First-principles data

With DFT (PBEsol), we obtain for InAuTe2 (#115) a bulk modulus of 50 GPa. With DFT (PBEsol), we obtain for Tl3VSe3S (R3m) an E_form of -0.51 eV per atom.